Compound & Space group & System & Method & Computed band gap [eV] \\
\hline
AsP3 & Cm & sheet, 4 layers & r²SCAN+D3(BJ) & 0.42 \\
Sc$_3$RhCo$_2$Ge$_3$ & #38 & - & r²SCAN+rVV10 & 0.00 \\